Q: What does rev-vdW-DF2 give for the trigonal K₂PbSnAs₂ (112̄0) surface in #156 (10.5 Å thick layer)?
A: The computed lowest direct bandgap is 0.501 eV.

Task: estimate the N12-SX result for the monoclinic ordered Sc₂S₂.₅Se₀.₅ (010) surface in #12 (5.5 Å thick layer).
Answer: computed lowest direct bandgap 1.537 eV

Task: estimate the HSE06 result for the monoclinic BaTiV₂O₈ (110) surface in #12 (14.1 Å thick layer).
Answer: computed lowest direct bandgap 2.297 eV

Q: What does PBEsol give for CaAgF3 in R3c?
A: The computed lowest direct bandgap is 2.233 eV.

Q: What does HSE06 give for the (11-20) surface of Cd2HgZn2Se5 in R3m (4.2 Å film)?
A: The computed lowest direct bandgap is 2.704 eV.

Task: estimate the GAM result for the tetragonal CaB₂C₂ (100) surface in #140 (10.7 Å thick layer).
Answer: computed lowest direct bandgap 1.683 eV

Task: estimate the N12-SX result for the orthorhombic Cu₂SnS₂Se (110) surface in #36 (5.8 Å thick layer).
Answer: computed lowest direct bandgap 1.649 eV

Q: What does r2SCAN give for the tetragonal Li₂MgTiO₄ (100) surface in #119 (6.0 Å thick layer)?
A: The computed lowest direct bandgap is 2.331 eV.

Task: estimate the HSE06 result for orthorhombic ordered Si₀.₅Ge₀.₂₅Sn₀.₂₅ in #42.
Answer: computed lowest direct bandgap 0.747 eV

Task: estimate the HSE06 result for the orthorhombic Ga₂BiSbO₈ (010) surface in #65 (10.0 Å thick layer).
Answer: computed lowest direct bandgap 2.050 eV

Q: What does sX-LDA give for the cubic HfNH (110) surface in #216 (7.0 Å thick layer)?
A: The computed lowest direct bandgap is 2.317 eV.

Task: estimate the HSE06 result for the orthorhombic BeCd₄Te₅ (100) surface in #44 (6.7 Å thick layer).
Answer: computed lowest direct bandgap 2.419 eV